Computed values

Within DFT-r2SCAN, LaMgNiGa2 (Imm2, orthorhombic) is found to have a magnitude of the Mg quadrupole coupling constant of 3.02 MHz, a highest ν_NQR(Mg) of 0.830 MHz, a Ni-site V_zz of 2.23 ×10²¹ V/m², a quadrupole asymmetry parameter for nickel of 0.56, a magnitude of the Ni quadrupole coupling constant of 8.75 MHz and a highest ν_NQR(Ni) of 4.60 MHz. Within r²SCAN+rVV10, Cs2NaTlSb2 (Ibam, orthorhombic) is found to have a magnitude of the Na quadrupole coupling constant of 1.55 MHz, a highest ν_NQR(Na) of 0.810 MHz, a Tl-site V_zz of 3.94 ×10²¹ V/m², a quadrupole asymmetry parameter for thallium of 0.12, a Sb-site V_zz of -28.5 ×10²¹ V/m² and a quadrupole asymmetry parameter for antimony of 0.06. Within r²SCAN+rVV10, Ba2GaAsTe5 (Pnma, orthorhombic) is found to have a magnitude of the Ga quadrupole coupling constant of 11.9 MHz, a highest ν_NQR(Ga) of 6.53 MHz, an As-site V_zz of -9.93 ×10²¹ V/m², a quadrupole asymmetry parameter for arsenic of 0.50, a magnitude of the As quadrupole coupling constant of 74.7 MHz and a highest ν_NQR(As) of 38.9 MHz. RbKRu2S4 (C2) was studied in r²SCAN+rVV10, where its magnitude of the K quadrupole coupling constant equals 0.993 MHz and its highest ν_NQR(K) equals 0.500 MHz. KSrNpO4 (I4mm, tetragonal) was studied in r²SCAN+U, where its magnitude of the Sr quadrupole coupling constant equals 46.9 MHz and its highest ν_NQR(Sr) equals 7.81 MHz. InTaO4 (Pbcn, orthorhombic) was studied in DFT-r2SCAN, where its magnitude of the Ta quadrupole coupling constant equals 301 MHz and its highest ν_NQR(Ta) equals 57.6 MHz. Within r²SCAN+U, LiNpVO6 (P-1, triclinic) is found to have a magnitude of the V quadrupole coupling constant of 1.74 MHz and a highest ν_NQR(V) of 0.370 MHz. Rb2Cu2NiCl6 (P-1, triclinic) was studied in r²SCAN+U+rVV10, where its magnitude of the Cu quadrupole coupling constant equals 63.3 MHz, its highest ν_NQR(Cu) equals 31.6 MHz, its Ni-site V_zz equals -1.41 ×10²¹ V/m², its quadrupole asymmetry parameter for nickel equals 0.38, its magnitude of the Ni quadrupole coupling constant equals 5.54 MHz and its highest ν_NQR(Ni) equals 2.84 MHz. Within DFT-r2SCAN, Ta5Nb2Mn (Pbam, orthorhombic) is found to have a magnitude of the Mn quadrupole coupling constant of 15.8 MHz and a highest ν_NQR(Mn) of 4.45 MHz. Ba2InAl (Imm2, orthorhombic) was studied in DFT-r2SCAN, where its magnitude of the Al quadrupole coupling constant equals 5.11 MHz and its highest ν_NQR(Al) equals 1.53 MHz. Within r²SCAN+rVV10, Cs2ThBr4Cl2 (C2/m, monoclinic) is found to have a magnitude of the Th quadrupole coupling constant of 1026 MHz, a highest ν_NQR(Th) of 307 MHz, a Br-site V_zz of 2.41 ×10²¹ V/m², a quadrupole asymmetry parameter for bromine of 0.39, a magnitude of the Br quadrupole coupling constant of 18.0 MHz and a highest ν_NQR(Br) of 9.22 MHz. EuHCl (P4/nmm, tetragonal) was studied in DFT-r2SCAN, where its magnitude of the H quadrupole coupling constant equals 0.0011 MHz, its highest ν_NQR(H) equals 0.0008 MHz, its Cl-site V_zz equals -1.12 ×10²¹ V/m², its quadrupole asymmetry parameter for chlorine equals 0.00, its magnitude of the Cl quadrupole coupling constant equals 2.21 MHz and its highest ν_NQR(Cl) equals 1.11 MHz. Within DFT-r2SCAN, NaCaHgF6 (P4_2nm, tetragonal) is found to have a magnitude of the Ca quadrupole coupling constant of 3.09 MHz and a highest ν_NQR(Ca) of 0.624 MHz. Within DFT-r2SCAN, CuAu2ZnGa (P2_1/m, monoclinic) is found to have a magnitude of the Zn quadrupole coupling constant of 4.76 MHz, a highest ν_NQR(Zn) of 1.34 MHz, a Ga-site V_zz of -2.66 ×10²¹ V/m², a quadrupole asymmetry parameter for gallium of 0.84, a magnitude of the Ga quadrupole coupling constant of 11.0 MHz and a highest ν_NQR(Ga) of 6.12 MHz. LaTaO4 (P2/c) was studied in DFT-r2SCAN, where its magnitude of the Ta quadrupole coupling constant equals 2010 MHz and its highest ν_NQR(Ta) equals 428 MHz. Na2SrThBr8 (P2/m, monoclinic) was studied in r²SCAN+rVV10, where its magnitude of the Sr quadrupole coupling constant equals 60.4 MHz, its highest ν_NQR(Sr) equals 9.93 MHz, its Th-site V_zz equals 7.31 ×10²¹ V/m², its quadrupole asymmetry parameter for thorium equals 0.74, its magnitude of the Th quadrupole coupling constant equals 549 MHz and its highest ν_NQR(Th) equals 152 MHz.